Calculations on PdNi2In (space group I-4m2, tetragonal) with DFT-PBEsol yield a volume of 13.6 Å³/atom.